Calculated properties

## m-hafnium(IV) oxide, complex of an interstitial H atom and a Nb atom occupying a Hf lattice site, energetically preferred configuration in each charge state
DD-r²SCAN results
remark: the supercell may bias an open shell's anisotropy; not checked against measurements
formation energy shift per percent of tensile biaxial (001) strain, q = +1, at EF = EV: -8 meV/%
formation energy change per unit tensile strain under [100] uniaxial stress, q = +1, EF at the valence band maximum: 28 meV/%

## β-gallium sesquioxide in C2/m, complex of a Zr atom occupying a Ga lattice site and a Fe atom occupying a Ga lattice site, energetically preferred configuration in each charge state
DFT-HSE06 results
remark: the supercell may bias an open shell's anisotropy; not checked against measurements
formation energy shift per percent of tensile biaxial (001) strain, q = +1, at EF = EV: -162 meV/%
formation energy change per unit tensile strain under [100] uniaxial stress, q = +1, EF at the valence band maximum: -32 meV/%